DFT results

- amorphous phase of In-Ga-Zn-O with 10:1:1 cation stoichiometry, O vacancy holding one H (charge 0; as H on metal; the missing O was bonded to 3 In and 1 Ga; nearest metals Ga at 1.8 Å, In at 2.3 Å, In at 2.5 Å, In at 2.8 Å and In at 3.5 Å): LAK on r²SCAN geometries (remark: not checked against measurements; a learned potential made the glass; it may ionize in a larger cell; this form is never the stable one in HSE06) rms width of the whole ESR spectrum from In, Ga and H hyperfine coupling 725.3 mT, standard deviation of the complete electron paramagnetic resonance line shape from hyperfine coupling to all indium, gallium and hydrogen nuclei but the single largest contributor 18.1 mT, spin participation ratio (as a fraction of a cell of about 180 atoms) 0.024
- complexation equilibrium VO2(C2H4O2)(H2O)3⁺ + C2H4O2 = VO2(C2H4O2)2(H2O)2⁺ + H2O in aqueous medium, ligand, in any protonation state: acetate: r²SCAN-D4/SMD//B3LYP-D4 with 12 explicit outer waters (remark: not checked against measurements, and ωB97M-V/SMD's mean absolute error on binding constants is 2.5 log units) log K value for the reaction at 25 °C -3.3
- bare rutile TiO2(110), ordered monolayer of the carboxylic acid C3H6O2 (R-COOH → RCOO* + H*, R = ethyl, H* on a surface anion), 2.61 molecules per nm², 1 per cell: rev-vdW-DF2 (remark: sensitive to the slab's thickness) average number of bonds formed with the substrate 2 per molecule, mean bonding distance between oxygen in the molecule and titanium in the surface 2.08 Å
- P on Si's site with added H near the interface of HfO2/SiO2 on Si0.75Ge0.25(001) strained to Si, 2.1 Å into the Si0.75Ge0.25 from interface 1, the upper (001) face of Si0.75Ge0.25 against SiO2: DFT-HSE06 (remark: one site in one model; its depth differs with its charge; this method missed its lab check) isotropic 29Si hyperfine splitting constant of the atom bearing the most spin density, in the +1 charge state -398.3 MHz
- amorphous InGaZnO4 cooled from the melt at 270 K/ps, In atom (bonded to 5 O; 2.68 Å from the defect) at two interstitial H from a split H2 (charge 0; as one H on metal and a hydroxyl; the metals nearest to either H are Zn at 1.7 Å, In at 2.1 Å, Zn at 2.5 Å, Zn at 2.5 Å and In at 2.7 Å): DFT-r2SCAN (remark: not checked against measurements; a learned potential made the glass; with the core hole its sign may differ) initial-state In 1s core-level shift (CLS) from the mean In binding energy in the defect-free film 0.47 eV, change in the atom's initial-state In 1s binding energy on introducing the defect 0.47 eV
- rhombohedral perovskite LaAlO3, B(La): r²SCAN with HSE06 band edges + a polaron self-interaction correction (remark: a lower state may be missing) ZPL (e⁻ capture at q = +1) 4.62 eV, Franck-Condon shift dFC for capture of an electron by a center of charge +1 1.08 eV, mean energy of the phonons coupled to electron capture by a center of charge +1 61 meV, lower-bound Huang-Rhys factor for capture of an electron by the defect with charge +1 17.7, configuration-coordinate crossing-point barrier for electron capture by the +1 charge state 2.92 eV, photoluminescence linewidth at 300 K for recombination of a conduction-band electron with the defect in charge state +1 0.66 eV
- Si(111) surface capped with one H per outermost atom and then modified by adding HF at an areal density of 3.5 nm⁻², recoil ejection of F from the surface, kick along the outward normal to the F atom, which has 1 F-Si bond to the surface and lies 0.28 Å below the highest atom, 1.15 nm² cell at 0 K: r²SCAN molecular dynamics (remark: this method missed its lab check on differences between elements' cohesive energies; may be off, as the trajectory didn't conserve energy well; from the kinematics of one elastic head-on hit from behind, so not a sputtering threshold) He ion energy at which the maximum energy transfer equals the threshold recoil energy 7.89 eV, Ne ion energy at which the maximum energy transfer equals the threshold recoil energy 4.54 eV, Ar ion energy at which the maximum energy transfer equals the threshold recoil energy 5.19 eV, Kr ion energy at which the maximum energy transfer equals the threshold recoil energy 7.53 eV, Xe ion energy at which the maximum energy transfer equals the threshold recoil energy 10.3 eV, minimum incident electron energy to transfer the threshold recoil energy 37.9 keV
- amorphous In-Zn mixed oxide with a molar In-to-Zn ratio of 2:1, In atom (bonded to 6 O; 3.71 Å from the defect) at interstitial H (charge -1; as H on metal; nearest metals In at 1.8 Å, In at 2.1 Å, In at 2.4 Å, Zn at 3.0 Å and Zn at 3.1 Å): DFT-r2SCAN (remark: not checked against measurements; a learned potential made the glass; usually not the lowest form at this charge; without the cell's charged background, about 0.2 eV higher per unit of positive charge; with the core hole its sign may differ) initial-state In 1s core-level shift (CLS) from the mean In binding energy in the defect-free film 0.09 eV, change in the atom's initial-state In 1s binding energy on introducing the defect 0.07 eV
- cubic Y2O3 (Ia-3), V(O)–Si(Y), charge 0, spin 1/2, on the Y site with 6 O at a mean 2.28 Å, about C1 symmetry, nucleus: Y with 5 O at 2.17 to 2.33 Å, 3.95 Å from the atom with the most spin: DFT-HSE06 (remark: this charge is never the stable one; the isotropic part lacks core polarization) isotropic hyperfine constant a of yttrium-89 -19.8 MHz, axial component b of the ⁸⁹Y hyperfine tensor (where A∥ = a + 2b) -2.17 MHz
- pristine (001) facet of C54-type TiSi2, Cl atom (bonded to Ti of the surface; one of 2 alike) of reacted SiCl2 (split into Si (on Si and Ti) and 2 × Cl (on Ti)), coverage 0.64 per nm²: PBEsol ΔSCF on r²SCAN+rVV10 geometries (remark: its lab check passed, but had no case like this; the thin slab distorts; the surface is metastable, as it has a lower form; other products may be lower) Cl 2p3/2 binding energy (referenced to the Fermi level, calibrated to one measured line) 198.04 eV
- CuAu-I ordered InGaAs2 (P-4m2), interstitial Au, an ordered alloy, in the lowest form on its migration path: DFT-HSE06 (remark: a rival form or path lies close; not checked against measurements) P_min (q = +1, EF at VBM), lowest principal value of the elastic dipole tensor Pij (P > 0 for expansion) 7.5 eV, middle of the three eigenvalues of the elastic dipole P, charge state q = +1, Fermi level pinned at the VBM, P > 0 for expansion 13.8 eV, largest principal value of the elastic dipole tensor in charge state +1 with the Fermi level at the VBM (positive for lattice expansion) 16.8 eV
- bilayer of PtSSe (Se-Pt-S from the bottom) on PtSe2 in AbC BaC stacking, sites lettered from the bottom, anions in capitals, strained to a common lattice: rev-vdW-DF2 (remark: not checked against measurements) potential step ΔV (upper minus lower vacuum) -775.6 mV, ω_shear (rigid layers) 18.6 cm^-1, ω_LBM (rigid layers) 27.2 cm^-1
- non-crystalline GeS2, reaction Ge-S + H2 → Ge-H + H-S of one molecule with one Ge-S bond, at one 2.33 Å bond picked for a low transition state, with the attacked Ge bonded to 4 S, and the leaving S to 3 Ge at angles of 76° and 81° to the bond: r²SCAN+rVV10 (remark: a learned potential made the glass) calculated band gap Eg at Γ of the pristine host (no molecule present) 1.96 eV, calculated zone-centre energy gap of the cell before the neighbouring molecule reacts 1.94 eV, calculated Eg(Γ) of the product cell 2.00 eV
- the reaction SiH3N(CH3)2* → N(CH3)2* + SiH3* on Ru/Si-terminated CsCl-type RuSi(110) precovered with 2.1 tmm per nm², 0.97 nm² cell, tmm: trimethylenemethane: harmonic transition-state theory on optB88-vdW//rev-vdW-DF2 (remark: the same calculation in rev-vdW-DF2 missed its lab check on clean surfaces' barriers; an adsorbed state may be short-lived; it may split as it lands; the layer rearranges into a higher form than its reference, and a lower one may exist; only an estimate, as no saddle converged; may be too fast, as any rise to the separated fragments isn't counted) log10 of the rate constant of the forward reaction in s⁻¹ at 200 °C -5.1, log10 of the rate constant of the forward reaction in s⁻¹ at 300 °C -2.1, log10 of the rate constant of the forward reaction in s⁻¹ at 400 °C 0.1
- Nb (Im-3m), in shear on (112) along [11-1], other stresses relaxed: DFT-r2SCAN (remark: the structure may change to another form before the highest stress) d(Nb–Nb) (most elongated Nb–Nb bond, shear strain γ = 8.8%) 3.030 Å, d(Nb–Nb) (most elongated Nb–Nb bond, shear strain γ = 10.5%) 3.059 Å, d(Nb–Nb) (most elongated Nb–Nb bond, shear strain γ = 14%) 3.112 Å, d(Nb–Nb) (most elongated Nb–Nb bond, shear strain γ = 17.5%) 3.163 Å, d(Nb–Nb) (most elongated Nb–Nb bond, shear strain γ = 21%) 3.215 Å, d(Nb–Nb) (most elongated Nb–Nb bond, shear strain γ = 24.5%) 3.269 Å
- the reaction H2O* + Cl* → HCl* + OH* on Ir(111) precovered with 7.8 Cl per nm², 1.03 nm² cell: harmonic transition-state theory on r²SCAN+rVV10//rev-vdW-DF2 (remark: the same calculation in rev-vdW-DF2 missed its lab check on clean surfaces' barriers; the layer rearranges into a higher form than its reference, and a lower one may exist; the barrier may be too high, as the path starts above the reactants' lowest state; the search may have missed a lower arrangement of the layer) base-10 logarithm of the per-site forward rate constant in s⁻¹ at 200 °C and unit coverages -0.7, base-10 logarithm of the per-site forward rate constant in s⁻¹ at 300 °C and unit coverages 1.8, base-10 logarithm of the per-site forward rate constant in s⁻¹ at 400 °C and unit coverages 3.6, log₁₀(k_−1/s⁻¹), reverse step, per site with θ = 1 for each reacting adsorbate, T = 300 °C 10.9
- amorphous phase of In-Ga-Zn-O with 2:1:1 cation stoichiometry, Ga atom (neighbours O at 1.80, 1.85, 1.89 and 1.93 Å; nearest metal In at 2.92 Å; 1.67 Å from the defect) at an O vacancy (charge +2; the missing O was bonded to 1 In and 2 Ga; nearest metals Ga at 1.7 Å, Ga at 2.2 Å, In at 2.3 Å, Zn at 3.1 Å and In at 3.3 Å): DFT-r2SCAN (remark: not checked against measurements; a learned potential made the glass; includes a lasting rearrangement of the glass; without the cell's charged background, about 0.2 eV higher per unit of positive charge; with the core hole its sign may differ) initial-state Ga 1s core-level shift (CLS) from the mean Ga binding energy in the defect-free film 0.32 eV, change in the atom's initial-state Ga 1s binding energy on introducing the defect 0.62 eV
- Ni at the Σ19 (331)[1-10] symmetric tilt grain boundary in fcc Cu, one solute atom per 1.11 nm²: DFT-PBEsol (remark: only its sign in r2SCAN was checked against measurements) Rice-Wang ΔW_sep per solute, most favorable free-surface site on either side of the fracture (< 0 embrittling) 0.08 eV
- niobium carbide (NbC) (Fm-3m), Hf diffusing by the vacancy mechanism, on Nb's site, paired with a vacancy of Nb, rich limits set by the pure elements or spontaneous vacancies, ignoring other compounds: DFT-r2SCAN (remark: this method missed its lab check; diffusion in real samples may be far faster) diffusion activation energy at the equilibrium vacancy concentration under Nb-rich conditions 8.31 eV, diffusion activation energy at the equilibrium vacancy concentration under C-rich conditions 8.25 eV
- beryllium oxide (BeO) (P63mc), wurtzite structure, in shear on (0001) along [2-1-10], other stresses relaxed: DFT-r2SCAN shortest interatomic distance d(Be–O) at the highest stress for pairs that were neighbours before straining 1.59 Å, max. Be-O interatomic distance at max. stress (zero-strain neighbor list) 1.77 Å
- Si-on-Hf substitution near the interface between an orthorhombic Hf0.5Zr0.5O2(100) overlayer and amorphous SiO2, 0.1 Å into the amorphous SiO2 from interface 1, at a site bonded to 6 O: DFT-HSE06 (remark: one site in one model; a metastable level; includes a wider rearrangement of the stack; not converged with the cell's size; this method missed its lab check; includes rebonding) vertical level for charge -2 → -1 above the VBM of orthorhombic Hf0.5Zr0.5O2 0.62 eV, Franck-Condon relaxation energy in charge state -1 after the vertical transition from -2 3.97 eV, ΔQ = (Σ mi ΔR_i²)^½ between charge states -1 and -2 14.6 amu^½ Å
- a free-standing (100) film of 6 cation layers cut from polar orthorhombic (Pca21) Hf0.5Zr0.5O2, polar axis c, Hf and Zr in alternate planes, 1×2 cell, bare, doped with 1 Y for Hf and 1 interstitial H per 51 Å² cell, dopants in the middle layers: LDA on r²SCAN+rVV10 geometries (remark: not checked against measurements; the doped film is only metastable; its sign can depend on which middle layer the dopants took) vacuum-level offset relative to its undoped value (high-E_vac face minus low-E_vac face, labelled prior to doping) -0.31 eV
- amorphous In-Ga mixed oxide with a molar In-to-Ga ratio of 1:2, O atom (neighbours Ga at 1.83 Å (which has 4 O), In at 2.06 Å (5 O), In at 2.15 Å (5 O)), defect-free, quenched sample 5, 1 eV broadening, energy scale calibrated to ZnO's measured peak: LAK with a full core hole on r²SCAN geometries (remark: such values missed their lab check; a learned potential made the glass) oxygen K-edge XAS onset (0.25 Mb cross-section threshold) 531.99 eV, O K-edge absorption centroid position in the 528–548 eV window 538.57 eV, photon energy of the 1st of 3 absorption maxima at the oxygen K edge 533.4 eV, O K-edge absorption peak energy (2nd of 3 peaks) 536.6 eV, O K-edge absorption peak energy (3rd of 3 peaks) 544.6 eV
- TiB2 (P6/mmm), Re migration by the vacancy mechanism, on Ti's site, paired with a vacancy of Ti, rich limits set by the pure elements or spontaneous vacancies, ignoring other compounds: DFT-r2SCAN (remark: this method missed its lab check; may not be converged with the cell's size; diffusion in real samples may be far faster) diffusion activation energy at the equilibrium vacancy concentration under Ti-rich conditions 11.39 eV, diffusion activation energy at the equilibrium vacancy concentration under B-rich conditions 8.02 eV